DFT results

Formula & Symmetry & Case & Method & Remark & Result \\
\hline
Mg2FeGa3 & P63/mmc & - & r²SCAN & doubtful & bulk elastic modulus 75 GPa \\
CdSn2O2Br2 & C2/m & sheet, 1 layer & r²SCAN+rVV10 & - & ionization potential (IP) 6.12 eV \\